Task: estimate the GGA-PBEsol result for Sn replacing In in La6In2NO in Fm-3m (substituted fraction x = 1/8) (remark: doubtful).
Answer: density of electronic states g(E) within roughly 0.4 eV on either side of the Fermi level 0.579 states/eV per atom

Q: What does optB88-vdW give for Zn replacing In in Pt4In in C2/c (substituted fraction x = 1/6)?
A: The density of electronic states g(E) within roughly 0.4 eV on either side of the Fermi level is 0.640 states/eV per atom.

Task: estimate the r2SCAN+rVV10 result for Mn replacing Ti (next to 8 Ga and 4 Ti) in Ti3Ga5 in Pmmm (substituted fraction x = 1/12).
Answer: density of electronic states g(E) within roughly 0.4 eV on either side of the Fermi level 0.468 states/eV per atom, spin polarization near the Fermi level 3.27 %, net spin magnetization integrated over the cell 2.412 μ_B and maximum local spin moment 3.618 μ_B

Q: What does HSE give for a neutral Ni vacancy defect (8-fold site) in Ni5Ge3 in P63/mcm (periodic cell with 32 atoms)?
A: The density of electronic states g(E) within roughly 0.4 eV on either side of the Fermi level is 0.273 states/eV per atom.

Q: What does DFT-LDA give for Pb replacing Al in HfTiAl4 in F-43m (substituted fraction x = 1/32)?
A: The density of electronic states g(E) within roughly 0.4 eV on either side of the Fermi level is 0.484 states/eV per atom.

Q: What does LAK give for ScPtCuSn in F-43m?
A: The density of electronic states g(E) within roughly 0.4 eV on either side of the Fermi level is 0.299 states/eV per atom.

Task: estimate the HSE result for a neutral Ca vacancy (13-fold site) in Ca6AuAg in I4/mmm (32-atom cell).
Answer: density of electronic states g(E) within roughly 0.4 eV on either side of the Fermi level 0.741 states/eV per atom

Q: What does DFT-LDA give for a neutral Zr vacancy defect in Zr4CoNi in I422 (periodic cell with 24 atoms)?
A: The density of electronic states g(E) within roughly 0.4 eV on either side of the Fermi level is 1.219 states/eV per atom.

Q: What does SOGGA give for La4CoPd in P2/m?
A: The density of electronic states g(E) within roughly 0.4 eV on either side of the Fermi level is 1.077 states/eV per atom and the ΔE_mix vs. R-3m La2Pd and R-3m La2Co is -9.728 meV atom⁻¹.

Q: What does mBEEF give for In replacing Mg (site 2 of 3) in Mg7Sb in P-6m2 (substituted fraction x = 1/42)?
A: The density of electronic states g(E) within roughly 0.4 eV on either side of the Fermi level is 0.352 states/eV per atom.

Q: What does DFT-LDA give for Cd replacing Al in D03 Cu3Al (Cd doping level: 25%) (remark: doubtful: the k-mesh, or the interpolation on it, may be too coarse)?
A: The density of electronic states g(E) within roughly 0.4 eV on either side of the Fermi level is 0.296 states/eV per atom.

Task: estimate the HSE result for Bi substituting for Sn in PtCuZn3Sn2 in P63/mmc (1 in 12).
Answer: density of electronic states g(E) within roughly 0.4 eV on either side of the Fermi level 0.222 states/eV per atom

Task: estimate the HSEsol result for Ga replacing Ge (site 1 of 4) in Ge4C in P-1 (substituted fraction x = 1/24).
Answer: density of electronic states g(E) within roughly 0.4 eV on either side of the Fermi level 0.082 states/eV per atom

Q: What does HSE06+D3(BJ) give for Ta3MoS7Se in R3m?
A: The density of electronic states g(E) within roughly 0.4 eV on either side of the Fermi level is 0.436 states/eV per atom.

Task: estimate the r2SCAN+rVV10 result for In replacing Al in MoCo3Al2 in P4/mmm (In doping level: 25%).
Answer: density of electronic states g(E) within roughly 0.4 eV on either side of the Fermi level 0.587 states/eV per atom

Q: What does HSE give for Pt replacing Pd (site 1 of 3) in Mg2Pd8Zn in P4/mmm (substituted fraction x = 1/32)?
A: The density of electronic states g(E) within roughly 0.4 eV on either side of the Fermi level is 0.501 states/eV per atom.

Q: What does HSE give for a neutral V-on-Al antisite (next to 6 Al, 3 V and 3 W) in V3WAl2C2 in P3m1 (32-atom cell)?
A: The density of electronic states g(E) within roughly 0.4 eV on either side of the Fermi level is 0.428 states/eV per atom.

Task: estimate the DFT-LDA result for Zr replacing vanadium in L10 VRh (substituted fraction x = 1/16).
Answer: density of electronic states g(E) within roughly 0.4 eV on either side of the Fermi level 1.093 states/eV per atom

Task: estimate the r²SCAN result for Sn substituting for Bi in rhombohedral Bi in R-3m (1 in 32) (remark: doubtful).
Answer: density of electronic states g(E) within roughly 0.4 eV on either side of the Fermi level 0.215 states/eV per atom

Task: estimate the MS0 result for Pt3Au in P4/mmm.
Answer: density of electronic states g(E) within roughly 0.4 eV on either side of the Fermi level 1.153 states/eV per atom

Q: What does r2SCAN+SOC give for Zr replacing Y in YScIr in P31m (substituted fraction x = 1/9)?
A: The density of electronic states g(E) within roughly 0.4 eV on either side of the Fermi level is 0.899 states/eV per atom.

Q: What does PBEsol+SOC give for Zn replacing Pd (site 1 of 4) in TaPd9Sb2 in P4/mmm (Zn doping level: 5.56%)?
A: The density of electronic states g(E) within roughly 0.4 eV on either side of the Fermi level is 0.663 states/eV per atom.

Task: estimate the GGA-PBEsol result for CoPdNi3 in Imm2.
Answer: density of electronic states g(E) within roughly 0.4 eV on either side of the Fermi level 1.344 states/eV per atom, spin polarization near the Fermi level -66.58 % and maximum local spin moment 1.802 μ_B

Q: What does GGA-PBEsol give for CuGePS in R3m?
A: The density of electronic states g(E) within roughly 0.4 eV on either side of the Fermi level is 0.124 states/eV per atom.